First-principles data

When the Cuᵢ defect in orthorhombic CoB in Pnma is calculated with r2SCAN (remark: with one B atom pushed out of its site), the lattice volume expansion due to a single copper interstitial is 15.7 Å3.

We ran r2SCAN on cubic Rb₂Te and found that its bulk modulus B_0 is 12 GPa.

We ran r2SCAN on the Beᵢ defect in Ti₂SiC MAX phase (remark: sensitive to the k-mesh) and found that its Be–host binding energy for a single guest atom is -0.34 eV.

When orthorhombic AlCdSbSe in I2₁2₁2₁ is calculated with HSE06, the theoretical VBM–CBM gap is 1.34 eV.

We ran r2SCAN+rVV10 on hexagonal GeSb₂Te₄ in R-3m and found that its formation energy from the elements is -0.10 eV/atom. Experimentally, it has a formation enthalpy of -79.14 kJ/mol (layered tetradymite-like, 298 K, silver-saturated, extrapolated from 455-505 K, EMF of galvanic cells).

When the (010) face of monoclinic W₂AgTmO₈ in P2/c is calculated with r2SCAN (remark: 4f levels left out), the semilocal IP is 6.24 eV and the semi-local DFT electron affinity (EA) is 4.03 eV.

We ran r2SCAN on tetragonal ZnCuAgSiTe₄ in I-4 and found that its shear modulus is 22 GPa and its Young modulus is 57 GPa.

We ran r2SCAN on Rb2Bi3 in Immm and found that its average volume per atom is 42.2 Å3/atom.

When Ag24SbP7Se32 in Cm is calculated with HSEsol, the theoretical VBM–CBM gap is 1.28 eV.

We ran r2SCAN on the (21-31) face of hexagonal Zn₃Ni₂Gd in P6/mmm and found that its work function is 3.90 eV.

When tetragonal CdY₂ in I4/mmm is calculated with r2SCAN, the maximum local magnetic moment is 0.31 Bohr magnetons, the μ_0M is 0.00 T, the modulus of the electron spin polarization P(E_F) is 0.00 % and the magnetic energy difference ΔE = E_other − E_FM (lowest-energy other order) is -10 meV per magnetic atom.

We ran the study of a defect (r2SCAN+rVV10, against HSE06's band edges, with one trapped carrier's self-interaction removed) on the Cu_Cd defect in tetragonal Cd₃Hg₂SeS₄ in I-4m2 and found that its defect formation energy E_f (E_F at midgap, most favorable chemical potentials) is 0.51 eV and its E_form (lowest-energy defect site, midgap E_F, growth conditions favouring the defect) is 0.51 eV.